{"formula": "MgCdSi", "sg": "P3", "xc": "r2SCAN", "formation energy from the elements [eV per atom]": 0.01}
{"formula": "SmFe4Al8", "sg": "P1", "xc": "r2SCAN", "density [g/cm3]": 5.03, "energy above the lowest-energy combination of other phases [meV/atom]": 36, "Fermi-level density of states [per eV per atom]": 0.44}
{"formula": "BiGaO3", "sg": "P1", "xc": "r2SCAN", "net spin moment [Bohr magnetons per atom]": 0.00}
{"formula": "FeTe4", "sg": "C2/m", "xc": "r2SCAN+rVV10", "maximum local magnetic moment [μB]": 2.36, "magnetization [T]": 0.16, "magnitude of the spin polarization at the Fermi level [%]": 70, "lowest energy among non-FM spin configurations, referenced to FM [meV per magnetic atom]": 30}
{"formula": "In2AlO4", "sg": "P-3m1", "xc": "r2SCAN", "formation energy from the elements [eV per atom]": -2.23}
{"formula": "MgNb2RuSe6", "sg": "P2/m", "xc": "r2SCAN+rVV10", "volume [Å³ per atom]": 19.9}
{"formula": "BaIr5B3", "sg": "C2/c", "xc": "r2SCAN", "net spin moment [Bohr magnetons per atom]": 0.00}
{"formula": "TaReOsAl(211) slab", "sg": "F-43m", "xc": "r2SCAN", "surface energy [J/m2]": 3.22}
{"formula": "K2ScIO6", "sg": "Fm-3m", "xc": "HSE06", "computed minimum direct band gap [eV]": 3.78}
{"formula": "Ni2Co3V3B9N9Cl16", "sg": "P3m1", "xc": "r2SCAN+rVV10", "remark": "the magnetic order is undecided", "net spin moment [Bohr magnetons per atom]": 0.10}
{"formula": "NiSi3", "sg": "P-3m1", "xc": "r2SCAN", "net spin moment [Bohr magnetons per atom]": 0.00}
{"formula": "MgSe", "sg": "I-43d", "xc": "r2SCAN", "volume [Å³ per atom]": 25.3}
{"formula": "Ba3SrCa4Re8O24", "sg": "Pmm2", "case": "transition: Néel", "xc": "HSE06 fit to orders", "mean-field T_N from exchange constants fitted to magnetic orderings in HSE06 [K]": 1636, "HSE06 Weiss constant from a fit to ordered spin states [K]": -1817, "spin-wave bandwidth (HSE06, total-energy mapping) [meV]": 323, "spin-wave velocity v_sw from exchange constants fitted to magnetic orders in HSE06 [km/s]": 99.0}
{"formula": "ordered Mg0.5Hg0.5Te", "sg": "I-42d", "case": "light: sun, lifetime: 1, gap: HSE06, bands: semilocal", "xc": "HSE06, with r2SCAN's spin-orbit correction", "computed absorber band gap in the cell [eV]": 1.39}
{"formula": "Li2Nb3O3", "sg": "I4/mmm", "xc": "r2SCAN", "net spin moment [Bohr magnetons per atom]": 0.00}
{"formula": "Ca4O3", "sg": "P4/nmm", "xc": "r2SCAN", "remark": "the magnetic order is undecided", "net spin moment [Bohr magnetons per atom]": 0.03}
{"formula": "Cr2Ru2O11", "sg": "R32", "xc": "r2SCAN+U+rVV10", "computed minimum direct band gap [eV]": 1.02}
{"formula": "TiWSn2", "sg": "P-1", "xc": "r2SCAN", "computed energy band gap [eV]": 0.00}
{"formula": "Sr2MgMn2P2O2", "sg": "I4/mmm", "xc": "the RPA on the spins' coupling (on r2SCAN+U's orbitals)", "E_AFM − E_FM (RPA) [meV per magnetic atom]": -481}
{"formula": "Mn2Co3Si", "sg": "Cmmm", "case": "(010) surface", "xc": "r2SCAN", "surface energy [J/m2]": 2.05}
{"formula": "Cu11O8(AsO4)2", "sg": "P-1", "xc": "r2SCANh", "maximum local magnetic moment [μB]": 0.75, "magnetization [T]": 0.04, "lowest energy among non-FM spin configurations, referenced to FM [meV per magnetic atom]": -24}
{"formula": "CsInO2", "sg": "I-42d", "xc": "r2SCAN", "volume [Å³ per atom]": 21.0}
{"formula": "Heusler Pd2TiSn", "sg": "Fm-3m", "xc": "r2SCAN", "volume [Å³ per atom]": 16.5}
{"formula": "Ga2HfO5", "sg": "Cc", "xc": "r2SCAN", "computed minimum direct band gap [eV]": 3.25}